| formula | space group | system | functional | remark | result |
|---|---|---|---|---|---|
| tetragonal CaAl2Se4(1 0 0) | I422 | thickness t = 3.7 Å | DFT-r2SCAN | - | ionization energy 6.2 eV |
| CuRe2Co3Si3 | Amm2 | - | SCAN+rVV10 | doubtful: it includes the strain energy of another functional's geometry | ΔEf -0.2 eV atom⁻¹ |
| monoclinic Ca2MnBr6 | C2/m | 2D slab, 2L | HSE12s | - | effective mass of electrons 0.74 mₑ |
| IrRh2Pt12 | I4/m | - | vdW-DF | - | DOS within ~0.4 eV of EF 1.551 states/eV per atom |
| Cu4As | I4/m | (100) surface, 8.7 Å film | PBEsol+D3(BJ) | doubtful: it includes the strain energy of another functional's geometry | surface formation energy 2.3 J/m2 |
| AuInSb | F-43m | - | DFT (LDA) | - | DOS within ~0.2 eV of EF 0.574 states/eV per atom; Fermi-surface average of vF 7.900 10⁵ m/s |
| rhombohedral HfAs | R3m | Hf_i[0], in the hafnium-rich limit, using a cell of 28 atoms | DFT-r2SCAN | - | E_form 4.2 eV |
| NbMoO4 | I-4m2 | neutral O vacancy (next to 2 Mo and 1 Nb), 30-atom cell, from the pure elements | SOGGA11 | doubtful: it includes the strain energy of another functional's geometry | E_form 4.5 eV |
| monoclinic La3Pd4Zn4 | C2/m | Ga_Zn, 1 in every 12 substituted | DFT-r2SCAN | - | DOS within ~0.4 eV of EF 0.524 states/eV per atom |
| In3GaAl3N7 | R3m | neutral In vacancy (site 3 of 3), 42-atom cell | DSH | - | calculated maximum gap around the Fermi energy 0.868 eV; calculated HOMO-LUMO gap 0.868 eV; total spin moment ms of the cell 3 Bohr magnetons; largest local magnetic moment (spin contribution) 0.650 Bohr magnetons |
| orthorhombic GaVO4 | Pnc2 | Si_Ga, 12.5% Si-doped | vdW-DF2 | - | calculated maximum gap around the Fermi energy 1.741 eV; calculated HOMO-LUMO gap 0.000 eV |
| monoclinic Sc6S5(1 1 0) | C2/m | thickness t = 10.3 Å | DFT-r2SCAN | - | mean nearest-neighbour distance 2.497 angstrom; film thickness (nucleus to nucleus) 9.117 angstrom; shortest interatomic contact 2.426 angstrom |